Simulation summary

Formula & Space group & Functional & Formation enthalpy [eV atom⁻¹] \\
\hline
La2CoPN & P21/m, no. 11 & DFT (r2SCAN) & -1.2 \\